Calculated properties

LaAlSeS [#6] by BEEF-vdW → ΔH_mix relative to LaAlSe2 (Pm) and LaAlS2 (Pm) 32.83 meV per atom